First-principles data

r2SCAN+rVV10 gives amorphous Pb50Bi15Si10Te25 oxide (remark: a learned potential made the glass) a density of 7.094 g/cm³, a Young's modulus of 29.0 GPa, a mean coordination of the cations of 4.41, a mean bond length of 2.220 Å and a formation energy of -1.45 eV/atom.
a learned potential gives amorphous Si72Mg28 oxynitride with 16% N a density of 2.547 g/cm³, a number density of 76.49 atoms/nm³ and a mean coordination of the cations of 4.18.
r2SCAN+rVV10 predicts that a-In0.7Si0.21Zn0.09O1.56 (remark: a learned potential made the glass) has a density of 5.910 g/cm³, a Young's modulus of 104 GPa, a mean coordination of the cations of 5.23, a mean bond length of 2.065 Å and a formation energy of -2.06 eV/atom.
r2SCAN+rVV10 gives a-Si0.45Ba0.29Al0.17B0.09O1.58 (remark: a learned potential made the glass) a density of 3.553 g/cm³, a Young's modulus of 58.2 GPa, a mean coordination of the cations of 4.99, a mean bond length of 2.158 Å and a formation energy of -3.13 eV/atom.
r2SCAN+rVV10 predicts that a-As0.12Sb0.5Se0.16S0.22 (remark: a learned potential made the glass) has a density of 5.118 g/cm³, a Young's modulus of 24.5 GPa, a mean coordination of 2.73, a mean bond length of 2.654 Å and a formation energy of -0.0612 eV/atom.
r2SCAN+rVV10 gives non-crystalline silicon-selenium-sulfur (38 at.% Si, 29 at.% Se and 33 at.% S) (remark: a learned potential made the glass) a density of 2.481 g/cm³, a Young's modulus of 16.8 GPa, a mean coordination of 2.76, a mean bond length of 2.224 Å and a formation energy of -0.467 eV/atom.
r2SCAN gives amorphous Co0.71Al0.07Zr0.07B0.15 alloy (remark: a learned potential made the glass) a density of 7.815 g/cm³, a mean coordination of 12.1, a mean bond length of 2.495 Å and a formation energy of -0.0627 eV/atom.
r2SCAN+rVV10 predicts that a-Si0.56Mg0.36Al0.08O1.6 (remark: a learned potential made the glass) has a density of 2.623 g/cm³, a Young's modulus of 86.1 GPa, a mean coordination of the cations of 4.29, a mean bond length of 1.799 Å and a formation energy of -2.99 eV/atom.
r2SCAN+rVV10 gives amorphous Sb35Ge7Se58 (remark: a learned potential made the glass) a density of 5.040 g/cm³, a Young's modulus of 18.1 GPa, a mean coordination of 2.59, a mean bond length of 2.603 Å and a formation energy of -0.178 eV/atom.
r2SCAN+rVV10 predicts that a-Si0.51K0.28Na0.16Li0.05O1.265 (remark: a learned potential made the glass) has a density of 2.384 g/cm³, a Young's modulus of 42.6 GPa, a mean coordination of the cations of 4.79, a mean bond length of 2.215 Å and a formation energy of -2.71 eV/atom.
r2SCAN+rVV10 predicts that a-Ba0.38B0.31Si0.31O1.465 (remark: a learned potential made the glass) has a density of 3.855 g/cm³, a Young's modulus of 47.3 GPa, a mean coordination of the cations of 5.11, a mean bond length of 2.248 Å and a formation energy of -3.01 eV/atom.
r2SCAN+rVV10 gives a-Si0.46Al0.21Li0.21B0.12O1.52 (remark: a learned potential made the glass) a density of 2.313 g/cm³, a Young's modulus of 65.4 GPa, a mean coordination of the cations of 3.91, a mean bond length of 1.713 Å and a formation energy of -2.90 eV/atom.